Ti3Ni5 (P4/mmm, No. 123) by DFT (r2SCAN) => elastic constant (C11) 226 GPa, elastic constant (C12) 197 GPa, elastic constant (C13) 131 GPa, elastic constant (C33) 309 GPa, elastic constant (C44) 69.5 GPa, elastic constant (C66) 120 GPa
Fe3Se4 (C2/m, No. 12) by DFT (r2SCAN) => elastic constant (C11) 24.5 GPa, elastic constant (C12) 17.7 GPa, elastic constant (C13) 21.4 GPa, elastic constant (C22) 104 GPa, elastic constant (C23) 33.5 GPa, elastic constant (C33) 64.0 GPa
MoPt9In2 (P4/mmm, No. 123) by DFT (r2SCAN) => elastic constant (C11) 320 GPa, elastic constant (C12) 194 GPa, elastic constant (C13) 192 GPa, elastic constant (C33) 307 GPa, elastic constant (C44) 94.0 GPa, elastic constant (C66) 105 GPa
BaEr2Te4 (Pnma) by r2SCAN+rVV10 => elastic constant (C11) 77.0 GPa, elastic constant (C12) 25.9 GPa, elastic constant (C13) 29.3 GPa, elastic constant (C22) 78.3 GPa, elastic constant (C23) 33.7 GPa, elastic constant (C33) 80.3 GPa